Computed values

At the DFT-r2SCAN level, YMg14Cu (space group P-6m2) shows an interband part of Im ε(ω) at a photon energy of 0.5 eV of 163, an interband part of Im ε(ω) at a photon energy of 0.75 eV of 119, an interband part of Im ε(ω) at a photon energy of 1 eV of 66, an interband part of Im ε(ω) at a photon energy of 1.25 eV of 40, an interband part of Im ε(ω) at a photon energy of 1.5 eV of 24 and an interband part of Im ε(ω) at a photon energy of 2 eV of 13.

At the DFT-r2SCAN level, monoclinic Ba$_2$SrIn$_2$ (space group C2/m, #12) shows an interband part of Im ε(ω) at a photon energy of 0.5 eV of 40, an interband part of Im ε(ω) at a photon energy of 0.75 eV of 31, an interband part of Im ε(ω) at a photon energy of 1 eV of 29, an interband part of Im ε(ω) at a photon energy of 1.25 eV of 24, an interband part of Im ε(ω) at a photon energy of 1.5 eV of 18 and an interband part of Im ε(ω) at a photon energy of 2 eV of 13.

At the DFT-r2SCAN level, hexagonal Ba$_2$Pd$_3$In$_6$ (space group P$\bar{6}$2m, #189) shows an interband part of Im ε(ω) at a photon energy of 0.5 eV of 46, an interband part of Im ε(ω) at a photon energy of 0.75 eV of 50, an interband part of Im ε(ω) at a photon energy of 1 eV of 57, an interband part of Im ε(ω) at a photon energy of 1.25 eV of 36, an interband part of Im ε(ω) at a photon energy of 1.5 eV of 21 and an interband part of Im ε(ω) at a photon energy of 2 eV of 16.

According to DFT-r2SCAN, monoclinic KPb(CO$_3$)$_2$ (space group C2/c, #15) has an interband part of Im ε(ω) at a photon energy of 0.5 eV of 0.00, an interband part of Im ε(ω) at a photon energy of 0.75 eV of 0.00, an interband part of Im ε(ω) at a photon energy of 1 eV of 1.6, an interband part of Im ε(ω) at a photon energy of 1.25 eV of 4.1, an interband part of Im ε(ω) at a photon energy of 1.5 eV of 0.75 and an interband part of Im ε(ω) at a photon energy of 2 eV of 0.19.

According to DFT-r2SCAN, hexagonal Ti$_4$InC$_2$Se (space group P$\bar{6}$m2, #187) has an interband part of Im ε(ω) at a photon energy of 0.5 eV of 52, an interband part of Im ε(ω) at a photon energy of 0.75 eV of 48, an interband part of Im ε(ω) at a photon energy of 1 eV of 34, an interband part of Im ε(ω) at a photon energy of 1.25 eV of 28, an interband part of Im ε(ω) at a photon energy of 1.5 eV of 19 and an interband part of Im ε(ω) at a photon energy of 2 eV of 19.

According to DFT-r2SCAN, tetragonal Y$_2$Rh$_3$CuGe$_4$ (space group P$\bar{4}$m2, #115) has an interband part of Im ε(ω) at a photon energy of 3 eV of 8.3 and an interband part of Im ε(ω) at a photon energy of 5 eV of 7.5.

According to DFT-r2SCAN, orthorhombic Ca$_3$Au$_9$Al$_2$ (space group Immm, #71) has an interband part of Im ε(ω) at a photon energy of 0.5 eV of 95, an interband part of Im ε(ω) at a photon energy of 0.75 eV of 66, an interband part of Im ε(ω) at a photon energy of 1 eV of 42, an interband part of Im ε(ω) at a photon energy of 1.25 eV of 28, an interband part of Im ε(ω) at a photon energy of 1.5 eV of 19 and an interband part of Im ε(ω) at a photon energy of 2 eV of 14.

According to DFT-r2SCAN, Ca2Pd3AuIn2 (space group P3m1) has an interband part of Im ε(ω) at a photon energy of 0.5 eV of 97, an interband part of Im ε(ω) at a photon energy of 0.75 eV of 44, an interband part of Im ε(ω) at a photon energy of 1 eV of 18, an interband part of Im ε(ω) at a photon energy of 1.25 eV of 11, an interband part of Im ε(ω) at a photon energy of 1.5 eV of 8.9 and an interband part of Im ε(ω) at a photon energy of 2 eV of 7.4.

At the DFT-r2SCAN level, MgAu5In2 (space group I4/mmm) shows an interband part of Im ε(ω) at a photon energy of 3 eV of 5.8 and an interband part of Im ε(ω) at a photon energy of 5 eV of 3.8.

According to DFT-r2SCAN, Sr4Ni3C5 (space group C2/m) has an interband part of Im ε(ω) at a photon energy of 0.5 eV of 11, an interband part of Im ε(ω) at a photon energy of 0.75 eV of 15, an interband part of Im ε(ω) at a photon energy of 1 eV of 15, an interband part of Im ε(ω) at a photon energy of 1.25 eV of 11, an interband part of Im ε(ω) at a photon energy of 1.5 eV of 10 and an interband part of Im ε(ω) at a photon energy of 2 eV of 8.0.

At the DFT-r2SCAN level, WC-type HfS (space group P-6m2) shows an interband part of Im ε(ω) at a photon energy of 0.5 eV of 16, an interband part of Im ε(ω) at a photon energy of 0.75 eV of 13, an interband part of Im ε(ω) at a photon energy of 1 eV of 13, an interband part of Im ε(ω) at a photon energy of 1.25 eV of 15, an interband part of Im ε(ω) at a photon energy of 1.5 eV of 17 and an interband part of Im ε(ω) at a photon energy of 2 eV of 22.

At the DFT-r2SCAN level, tetragonal Sc$_2$TiPt$_9$ (space group P4/mmm, #123) shows an interband part of Im ε(ω) at a photon energy of 3 eV of 30 and an interband part of Im ε(ω) at a photon energy of 5 eV of 8.3.

At the r2SCAN+rVV10 level, hexagonal In$_2$Ta$_3$Se$_6$ (space group P$\bar{6}$m2, #187) shows an interband part of Im ε(ω) at a photon energy of 0.5 eV of 33, an interband part of Im ε(ω) at a photon energy of 0.75 eV of 24, an interband part of Im ε(ω) at a photon energy of 1 eV of 14, an interband part of Im ε(ω) at a photon energy of 1.25 eV of 10, an interband part of Im ε(ω) at a photon energy of 1.5 eV of 4.5 and an interband part of Im ε(ω) at a photon energy of 2 eV of 8.2.

At the DFT-r2SCAN level, antiperovskite Mn$_3$CuN shows an interband part of Im ε(ω) at a photon energy of 3 eV of 14 and an interband part of Im ε(ω) at a photon energy of 5 eV of 9.0.

At the DFT-r2SCAN level, Y3Cu4B4C3 (space group I4/mmm) shows an interband part of Im ε(ω) at a photon energy of 0.5 eV of 30, an interband part of Im ε(ω) at a photon energy of 0.75 eV of 29, an interband part of Im ε(ω) at a photon energy of 1 eV of 12, an interband part of Im ε(ω) at a photon energy of 1.25 eV of 12, an interband part of Im ε(ω) at a photon energy of 1.5 eV of 13 and an interband part of Im ε(ω) at a photon energy of 2 eV of 11.

According to DFT-r2SCAN, V2Ni5Ru (space group Pbam) has an interband part of Im ε(ω) at a photon energy of 0.5 eV of 75, an interband part of Im ε(ω) at a photon energy of 0.75 eV of 65, an interband part of Im ε(ω) at a photon energy of 1 eV of 63, an interband part of Im ε(ω) at a photon energy of 1.25 eV of 61, an interband part of Im ε(ω) at a photon energy of 1.5 eV of 63 and an interband part of Im ε(ω) at a photon energy of 2 eV of 47.

According to DFT-r2SCAN, Hf3TiSb2As2 (space group P3m1) has an interband part of Im ε(ω) at a photon energy of 3 eV of 15 and an interband part of Im ε(ω) at a photon energy of 5 eV of 9.4.

According to DFT-r2SCAN, MgPtCuAl (space group F-43m) has an interband part of Im ε(ω) at a photon energy of 0.5 eV of 40, an interband part of Im ε(ω) at a photon energy of 0.75 eV of 33, an interband part of Im ε(ω) at a photon energy of 1 eV of 18, an interband part of Im ε(ω) at a photon energy of 1.25 eV of 7.0, an interband part of Im ε(ω) at a photon energy of 1.5 eV of 4.1 and an interband part of Im ε(ω) at a photon energy of 2 eV of 4.2.

At the DFT-r2SCAN level, monoclinic Pd$_5$Te$_6$ (space group C2/m, #12) shows an interband part of Im ε(ω) at a photon energy of 0.5 eV of 140, an interband part of Im ε(ω) at a photon energy of 0.75 eV of 76, an interband part of Im ε(ω) at a photon energy of 1 eV of 49, an interband part of Im ε(ω) at a photon energy of 1.25 eV of 31, an interband part of Im ε(ω) at a photon energy of 1.5 eV of 20 and an interband part of Im ε(ω) at a photon energy of 2 eV of 8.9.

According to DFT-r2SCAN, hexagonal BaZn$_5$ (space group P6/mmm, #191) has an interband part of Im ε(ω) at a photon energy of 0.5 eV of 43, an interband part of Im ε(ω) at a photon energy of 0.75 eV of 47, an interband part of Im ε(ω) at a photon energy of 1 eV of 35, an interband part of Im ε(ω) at a photon energy of 1.25 eV of 33, an interband part of Im ε(ω) at a photon energy of 1.5 eV of 26 and an interband part of Im ε(ω) at a photon energy of 2 eV of 28.

According to DFT-r2SCAN, tetragonal La$_2$Ir$_3$ZnP$_4$ (space group P$\bar{4}$m2, #115) has an interband part of Im ε(ω) at a photon energy of 0.5 eV of 43, an interband part of Im ε(ω) at a photon energy of 0.75 eV of 29, an interband part of Im ε(ω) at a photon energy of 1 eV of 23, an interband part of Im ε(ω) at a photon energy of 1.25 eV of 18, an interband part of Im ε(ω) at a photon energy of 1.5 eV of 15 and an interband part of Im ε(ω) at a photon energy of 2 eV of 11.

According to DFT-r2SCAN, orthorhombic ZrTiMo (space group Imma, #74) has an interband part of Im ε(ω) at a photon energy of 0.5 eV of 110, an interband part of Im ε(ω) at a photon energy of 0.75 eV of 64, an interband part of Im ε(ω) at a photon energy of 1 eV of 39, an interband part of Im ε(ω) at a photon energy of 1.25 eV of 41, an interband part of Im ε(ω) at a photon energy of 1.5 eV of 31 and an interband part of Im ε(ω) at a photon energy of 2 eV of 33.

At the DFT-r2SCAN level, orthorhombic W$_2$MoAl (space group Ama2, #40) shows an interband part of Im ε(ω) at a photon energy of 0.5 eV of 43, an interband part of Im ε(ω) at a photon energy of 0.75 eV of 46, an interband part of Im ε(ω) at a photon energy of 1 eV of 36, an interband part of Im ε(ω) at a photon energy of 1.25 eV of 39, an interband part of Im ε(ω) at a photon energy of 1.5 eV of 38 and an interband part of Im ε(ω) at a photon energy of 2 eV of 31.

At the DFT-r2SCAN level, orthorhombic Sc$_3$Se$_2$S (space group Immm, #71) shows an interband part of Im ε(ω) at a photon energy of 3 eV of 1.2 and an interband part of Im ε(ω) at a photon energy of 5 eV of 7.2.